ordered Hf0.5Zr0.5O2 (Pc), scandium-vacancy pair (Sc_{Hf}–V_{O}), O site, 2 Hf + 2 Zr neighbours at a mean 2.19 Å, net moment 1 μB at charge -2 and 0 μB at charge -3, metastable form at charge -3 by r²SCAN + one-dimensional multiphonon theory with HSE06 coupling (remark: the pair isn't bound at some charges; one charge would lose its carrier to a band; such values missed their lab check badly, and real capture can be far faster) -> direct multiphonon capture cross-section at 300 K (electron capture at charge -2) 2.4e-23 cm²